Computed values

At the HSE06 on r2SCAN geometries level, SiGe:Mn (F-43m, [Mn] = 1.5×10²¹ cm⁻³, 6.25% of the Si sublattice) (ordered alloy, periodically repeated neutral dopants, lattice constants fixed at the undoped r2SCAN values, no SOC) (remark: not checked against measurements; its carriers are neither clearly free nor bound; the valence band edge is ill-defined) shows a centroid of the second-lowest minority-spin Mn d band in the conduction band, measured from the valence band maximum of 2.63 eV, an E_bottom of the second-lowest minority-spin Mn d level in the CB measured from the VBM of 2.63 eV, a top of the second-lowest minority-spin d level of Mn in the conduction band relative to E_V of 2.63 eV, an electron occupancy of the next-to-lowest minority-spin Mn d level lying in the conduction band of 0.0 % and a manganese fraction of the second-lowest minority-spin Mn d-derived level in the conduction band of 37 %. At the HSE06 on r2SCAN geometries level, SiGe:Mn (F-43m, N_Mn = 7.3×10²⁰ cm⁻³, 3.12% of Ge sites) (ordered alloy, periodically repeated neutral dopants, lattice constants fixed at the undoped r2SCAN values, no SOC) (remark: not checked against measurements; the valence band edge is ill-defined) shows a centroid of the second-lowest minority-spin Mn d band in the conduction band, measured from the valence band maximum of 3.33 eV, an E_bottom of the second-lowest minority-spin Mn d level in the CB measured from the VBM of 3.33 eV, a top of the second-lowest minority-spin d level of Mn in the conduction band relative to E_V of 3.33 eV, an electron occupancy of the next-to-lowest minority-spin Mn d level lying in the conduction band of 0.0 % and a manganese fraction of the second-lowest minority-spin Mn d-derived level in the conduction band of 26 %.